compound; symmetry; method; ε_s
Y2AlGaN4; C2/m; DFT-PBEsol; 40.0
Br1 C1 La1 N2; P21/m; DFT (r2SCAN); 14.2